Computed values

At the PBEsol on HSE06 geometries level, the (B_{Si}–B_{Si}) defect complex in 4H-silicon carbide (S = 1/2 defect in 4H, Q = -1, occupying two Si_h sites, ~C1 symmetry) shows a total boron spin population of 0.05 electrons, a total carbon spin population of 0.86 electrons and a total silicon spin population of 0.09 electrons.